First-principles data

the gas-phase dissociation SnF3(OH)⁺ → SnF2(OH)⁺ + F by ωB97M-V//ωB97X-D3(BJ) (remark: not checked against measurements) → reaction energy for dissociation at 0 K 1.91 eV
gaseous ZnH(iPr), name: hydrido(isopropyl)zinc by B2GP-PLYP-D3(BJ)//ωB97X-D3(BJ) (remark: not checked against measurements) → IP_vert 8.95 eV, adiabatic ionisation energy 8.31 eV
MeCHO adsorbed on bare RuO2(110), intact molecule, surface coverage 0.85 nm^-2 by r2SCAN+rVV10 (remark: the slab's magnetism is unchecked; the slab's magnetism is probably much exaggerated) → minimum O-Ru distance between adsorbate O and surface Ru 1.92 Å, minimum C-O distance between adsorbate C and surface O 1.45 Å, largest Δr(C–O) upon adsorption 0.196 Å, maximum change in C–C bond length upon adsorption 0.016 Å, largest Δr(C–H) upon adsorption -0.013 Å
O-transfer step from adsorbed MoOF2 to the Mo(111) surface, MoOF2* → MoF2* + O* by rev-vdW-DF2 → Mo-O bond length in the transition state (breaking bond) 3.55 Å, imaginary frequency of the transition state (magnitude, rigid slab) 88 cm^-1, q_ads(TS), net Bader charge -1.70 e, zero-point energy contribution to the forward activation barrier -0.02 eV
gas-phase reaction Mo(OtBu)6 → Mo(OtBu)5 + OtBu by a collision-limit estimate on PBE0-D3(BJ) (remark: not checked against measurements) → maximum possible log10 k∞ at 200 °C, k∞ in s⁻¹ 0.6, maximum possible log10 k∞ at 300 °C, k∞ in s⁻¹ 4.2, maximum possible log10 k∞ at 400 °C, k∞ in s⁻¹ 6.7
an N vacancy near the interface of SiO2 on Si3N4, 3.6 Å into the amorphous Si3N4 from interface 2, at a site bonded to 3 Si by HSE06 (remark: one site in one model; this method missed its lab check) → A_iso(29Si) of the atom with the highest spin population, q = 0 -867.1 MHz
clean TiN(100), reaction Ru(tmm)(CO)3 → Ru(tmm)(CO)2* + CO* (Ru(tmm)(CO)3 = tricarbonyl(trimethylenemethane)ruthenium) at a full inhibitor layer of bis(dimethylamino)dimethylsilane (bound by SiMe2(NMe2)2 → SiC4H12N* + C2H6N*; 1.1 per nm²), 1.78 nm² periodic slab model by rev-vdW-DF2//r2SCAN+rVV10 (remark: not checked against measurements) → ΔE_r for forming the adsorbed products from the non-interacting reactants 0.48 eV
CoAl intermetallic (space group No. 221), free-standing 2.4 nm thick (110) film, 12 ML, T = 300 K, I ∥ [001], atomic-sphere projection by PBEsol → proportion of the total ballistic conductance G_bal on the Al and Co atoms of plane 1 from the top 16.3 %, proportion of the total ballistic conductance G_bal on the Al and Co atoms of plane 2 from the top 8.4 %, proportion of the total ballistic conductance G_bal on the Al and Co atoms of plane 3 from the top 6.5 %, proportion of the total ballistic conductance G_bal on the Al and Co atoms of plane 4 from the top 6.0 %, proportion of the total ballistic conductance G_bal on the Al and Co atoms of plane 5 from the top 6.5 %, proportion of the total ballistic conductance G_bal on the Al and Co atoms of plane 6 from the top 6.4 %
α-quartz SiO2, F interstitial neighboring a B atom occupying a Si lattice site, charge -1, spin 1/2, about C1 symmetry, nucleus: Si with 1 F at 1.64 Å and 4 O at 1.64 to 1.85 Å, 1.66 Å from the atom with the most spin by DD-PBE0 on HSE06 geometries → Voronoi spin population of the atom -0.017 electrons
the gas-phase dissociation RhBr2 → RhBr + Br by B2GP-PLYP-D3(BJ)//ωB97X-D3(BJ) (remark: not checked against measurements) → bond dissociation energy at 0 K 2.42 eV
tetragonal ZrO2 in P42/nmc with La at 6.25% and Gd at 6.25% of the cation sites and O vacancies at 3.12% of the O sites for charge neutrality, zero external stress, random alloy modelled by one Zr28La2Gd2O62 SQS by r2SCAN+rVV10 → Bader charge of La (average) 2.15 e, Bader charge of Zr (average) 2.69 e, Bader charge of Gd (average) 2.22 e, Bader charge of O (average) -1.35 e
a-Ga2O3, O atom (bonded to 3 Ga at 1.83 to 2.05 Å), defect-free quenched configuration #3 by r2SCAN with semicore states (remark: such values missed their lab check; a learned potential made the glass; the sign means little, as η is near 1) → ¹⁷O quadrupolar coupling constant C_Q -2.55 MHz
monoclinic HfO2 (space group No. 14), Rh atom occupying a Hf lattice site, spin state with total moment 1 μB for defect charge -2 and 0 μB for defect charge -3, metastable form of the defect at charge -3 by HSE06 → transition level ε(-2/-3) measured from the VBM 4.74 eV, transition level ε(-2/-3) measured down from the CBM 0.98 eV
beta-Si3N4, Ti interstitial, net magnetization 3 μB (q = +1), 2 μB (q = 0) by r²SCAN (remark: one charge is never the lowest (negative U); such values missed their lab check) → photoluminescence linewidth at 0 K for recombination of a valence-band hole with the defect in charge state 0 0.54 eV
clean Ru(0001) surface, C atom (in C4CrO4; bonded to O and Cr, and to Ru of the surface) of reacted Cr(CO)6 (split into C4CrO4 (on Ru) and 2 × CO (on Ru)), areal coverage of 0.99 per square nanometer by r2SCAN on r2SCAN+rVV10 geometries (remark: other products may be lower) → C Bader charge (ground state) 0.57 e, final-state partial charge on C from Bader analysis, including the charge of the core hole -0.10 e, core-hole-induced increase in the adsorbate's Bader electron count (overestimates CT) 1.04
first transition state in the aqueous oxidation of the Si-H bond of SiH(SiH3)2-H (a cluster model of silicon) by H2O2 with F⁻, 3 further explicit waters, etchant at 1 mol/L, its parts already together, multistep oxidation; at this point: Si-F forms by ωB97M-V/SMD//B3LYP-D4 → Si(central)–H(leaving) Wiberg index 0.94, charge of the central Si in Knizia's intrinsic atomic orbital scheme 0.37 e, IAO charge on the leaving H -0.13 e, WBI of the forming Si–F bond 0.15
the gas-phase dissociative ionization e⁻ + SnClI2 → SnI2⁺ (rearranged) + Cl + 2 e⁻ by CCSD(T)//ωB97X-D3(BJ) (remark: not checked against measurements) → reaction threshold energy from thermochemistry at 0 K 10.81 eV
unsupported (112) thin film of I41/amd anatase TiO2 with a thickness of 6 metal-atom layers, 29 Å² surface cell, 4 H2O added to each of the top and bottom faces by r2SCAN+rVV10 (remark: not checked against measurements) → surface stress along the 5.34 Å cell edge (tensile positive) 0.43 N/m, diagonal component of the surface stress tensor perpendicular to the 5.34 Å lattice vector (tension taken as positive) 0.46 N/m, shear surface stress along the 5.34 Å cell edge (absolute value) 0.00 N/m
amorphous InGaZnO4 (cooled at 270 K/ps), O atom (bonded to 1 In and 2 Zn at 1.84 to 2.03 Å), defect-free, quenched sample 3 by r²SCAN (remark: such values missed their lab check; a learned potential made the glass) → ¹⁷O quadrupolar coupling constant C_Q 4.09 MHz, asymmetry η_Q of the quadrupole coupling tensor 0.64
single W atom on freestanding 1H-MoSe2 monolayer with an Se divacancy formed by removing the top and bottom Se atoms of one column, adatom at its binding site by r2SCAN+rVV10 → Bader charge on the W atom 0.26 e, Hirshfeld moment on W 0.00 μB, total magnetisation 0 μB, shortest W-Mo distance 2.39 Å, shortest W-Se distance 2.77 Å
single sulfur atom on a perfect, unsupported hexagonal SiO2 double layer by r2SCAN+rVV10 (remark: the atom probably desorbs more easily than it passes) → zero-point correction to the barrier to pass through the sheet from where it lands 0.02 eV
amorphous In-Ga oxide (In:Ga = 1:1), O atom (bonded to 1 In and 2 Ga at 1.85 to 2.09 Å) (the higher in coupling of 2 such), defect-free, quenched sample 4 by r²SCAN (remark: such values missed their lab check; a learned potential made the glass) → ¹⁷O quadrupolar coupling constant C_Q 5.11 MHz, asymmetry η_Q of the quadrupole coupling tensor 0.30
HfZrO4 (space group Pc), Ta on Hf's site, an ordered alloy, in its lowest form at each charge by r²SCAN (remark: not checked against measurements) → V_rel (q = 0) -1.5 Å3
a-In–Ga–Zn–O with cation ratio In:Ga:Zn = 3:1:2, O atom (neighbours In at 2.08 Å (which has 6 O), In at 2.10 Å (5 O), In at 2.10 Å (5 O)), melt-quench model no. 4, without defects, 1 eV smearing, energy calibration from the experimental ZnO peak position by LAK with a full core hole on r2SCAN geometries (remark: such values missed their lab check; a learned potential made the glass) → E_onset (O K-edge, σ = 0.25 Mb) 530.89 eV, center of mass of the O K-edge XAS spectrum between 528 and 548 eV 538.30 eV, energy position of peak 1 of 3 in the O K-edge X-ray absorption near-edge structure 532.3 eV, position of the 2nd of 3 oxygen K-edge absorption peaks 535.4 eV, O K-edge XAS peak energy E_peak (3rd of 3) 539.5 eV
body-centered cubic Nb, B_i migration, path: the lowest for long-range travel by PBEsol (remark: an unconfirmed saddle) → E_m 0.91 eV
CaNi2P2 (calcium nickel phosphide) (space group No. 139), after r2SCAN structural relaxation by r2SCAN + Boltzmann transport with a constant mean free path (remark: this method missed its lab check; the bands' parts of the mean Hall coefficient nearly cancel, so unequal scattering could change even its sign) → apparent Hall density at T = 295 K based on the magnitude of the average R_H 23.6 ×10²² cm⁻³, carrier Hall mobility normalised to a mean free path of 1 nm at 295 K 0.216 cm² V⁻¹ s⁻¹
gas-phase ion-pair formation e⁻ + iPrNH2 → CH3CH(CH2)NH2⁺ (rearranged) + H⁻ + e⁻, parent molecule: isopropylamine by PBE0-D3(BJ)//ωB97X-D3(BJ) (remark: not checked against measurements) → reaction threshold energy from thermochemistry at 0 K 8.35 eV
gaseous CrS⁺, quartet, cation of: chromium monosulfide by ωB97X-D3(BJ) → interatomic distance d(Cr-S) 2.106 Å
amorphous In-Ga-Zn oxide (In:Ga:Zn = 1:2:1), O atom (bonded to 1 In and 3 Ga; 3.73 Å from the defect) at an O vacancy (charge 0; the missing O was bonded to 1 In and 2 Ga; nearest metals In at 1.6 Å, Ga at 1.7 Å, Ga at 2.1 Å, Ga at 3.5 Å and Ga at 3.7 Å) by r²SCAN (remark: not checked against measurements; a learned potential made the glass; with the core hole its sign may differ) → initial-state oxygen 1s core-electron binding energy minus its mean value in the film without defects 0.05 eV, initial-state O 1s core-level shift (CLS) from the same atom's binding energy in the pristine structure 0.12 eV
4H-SiC (space group No. 186), native C interstitial neighboring a native C interstitial, 4H polytype, charge +2, Cs symmetry, local vibrational mode: the 2nd highest of 4 by HSE06 at r2SCAN's lattice → harmonic vibrational frequency 1413 cm^-1
alpha-Al2O3 (space group No. 167), missing O atom, net magnetization 0 μB (q = +2), 1 μB (q = +1) by DD-r2SCAN (remark: such barriers missed their lab check, and real ones can be far lower) → Marcus barrier height for electron trapping at the defect with charge +2 2.43 eV, classical hole-capture energy barrier from the crossing of the configuration-coordinate curves, initial charge +1 1.40 eV, Marcus activation energy for hole capture by the defect in charge state +1 1.30 eV
amorphous Ga-Zn-O with Ga:Zn = 1:5, Ga atom (with a share of the trapped electrons; neighbours O at 1.82, 1.88 and 1.89 Å; nearest metal Ga at 2.59 Å; 1.58 Å from the defect) at an O vacancy (charge 0; the missing O was bonded to 2 Ga and 1 Zn; nearest metals Ga at 1.4 Å, Ga at 1.6 Å, Zn at 1.7 Å, Zn at 3.3 Å and Zn at 3.4 Å) by HSE06 ΔSCF on r2SCAN geometries (remark: not checked against measurements; a learned potential made the glass) → ΔE_B(Ga 2p) with respect to the pristine-film Ga average 0.07 eV